{"compound": "N dangling bond (backed by two Al and one Ga) with added H near the interface of SiO2 on the polar faces of Al0.25Ga0.75N", "system": "1.0 Å into the Al0.25Ga0.75N from its (000-1) nitrogen-face interface with SiO2 (interface 2)", "method": "r²SCAN", "remark": "one site in one model; a lower structure may be missing; not checked against measurements", "binding energy (positive if bound) relative to interstitial H 4.8 Å into the Al0.25Ga0.75N (Fermi level at the VBM of Al0.25Ga0.75N) [eV]": 1.96, "binding energy (positive if bound) relative to interstitial H 4.8 Å into the Al0.25Ga0.75N (Fermi level at mid-gap of Al0.25Ga0.75N) [eV]": 3.23, "binding energy (positive if bound) relative to interstitial H 4.8 Å into the Al0.25Ga0.75N (Fermi level at the CBM of Al0.25Ga0.75N) [eV]": 2.13}